Calculated properties

r²SCAN+rVV10 predicts that AlMe2(OiPr) adsorbed on a free monolayer of WS2 (molecular adsorption, coverage 0.72 nm⁻²) has a net Bader charge on the adsorbate of 0.02 e and a vacuum level shift on adsorption of 0.09 eV.
r²SCAN+rVV10 gives (2,4-dimethylpentadienyl)(ethylcyclopentadienyl)ruthenium adsorbed on bare Mo(110) (coverage 0.89 per nm², intact) (remark: partly dissociated, with a bond stretched by over 18%) a net Bader charge on the adsorbate of -1.85 e.
rev-vdW-DF2 predicts that N₂H₄ adsorbed on Ru(0001) precovered with 2.0 tmm per nm² (1.02 nm² cell, tmm: trimethylenemethane) has a net Bader charge on the adsorbate of 0.15 e, a work function change on adsorption of -0.85 eV and a highest harmonic wavenumber of the adsorbate of 3354 cm-1.
r²SCAN+rVV10 gives Zr(NMe2)4 adsorbed on bare TiN(111), ending in Ti (molecular adsorption, coverage 0.68 nm⁻²) (remark: the slab's magnetism is unchecked; the slab's magnetism is probably much exaggerated; at best metastable, as a reacted form is lower in r2SCAN+rVV10; some Bader basins are ill defined) a net Bader charge on the adsorbate of -1.13 e.
rev-vdW-DF2 predicts that SiF2I adsorbed on Si-terminated HfSi(210) (axes b < c < a) has a net Bader charge on the adsorbate of -0.77 e, a work function change on adsorption (one adsorbate per 1.07 nm²) of 0.50 eV and a highest harmonic wavenumber of the adsorbate of 817 cm-1.
rev-vdW-DF2 predicts that CHC adsorbed on Si-terminated NiSi2(111) precovered with 15.6 Si per nm² (1.15 nm² cell) (remark: the surface itself rearranges; the layer rearranges into a lower form than its reference) has a net Bader charge on the adsorbate of -0.80 e, a work function change on adsorption of -0.46 eV and a highest harmonic wavenumber of the adsorbate of 3367 cm-1.
rev-vdW-DF2 gives CuI adsorbed on Al-terminated θ-CuAl2(001) precovered with 6.2 C2H5 per nm² (1.46 nm² cell) (remark: the surface itself rearranges; the layer rearranges into a higher form than its reference, and a lower one may exist; the layer has a lower arrangement that the search missed) a net Bader charge on the adsorbate of -0.76 e, a work function change on adsorption of 0.41 eV and a highest harmonic wavenumber of the adsorbate of 257 cm-1.
r²SCAN+rVV10 gives aniline adsorbed on Ge(100)-(2×1), with one SH and one H on each dimer, and every SH on the same side of the row (coverage 0.78 per nm², intact) a net Bader charge on the adsorbate of 0.01 e and a vacuum level shift on adsorption of -0.10 eV.